Computed values

DFT-r2SCAN run on Cu5Si3 (#139) finished: E_f = 0.10 eV/atom
r2SCAN+U+rVV10 run on TiSbCO5 (#12) finished: E_f = -2.03 eV/atom
r2SCAN+U+rVV10 run on Ti2SnO4 (#4) finished: E_f = -2.79 eV/atom
DFT-r2SCAN run on CaRuInGe2 (#59) finished: E_f = -0.42 eV/atom
DFT-r2SCAN run on WB6 (#2) finished: E_f = -0.11 eV/atom
r2SCAN+rVV10 run on Ni3InP5 (Pmn21) finished: E_f = -0.38 eV/atom
DFT-r2SCAN run on Hf2ZrWN6 (#25) finished: E_f = -1.23 eV/atom
DFT-r2SCAN run on BaCaPtAs2 (#63) finished: E_f = -1.13 eV/atom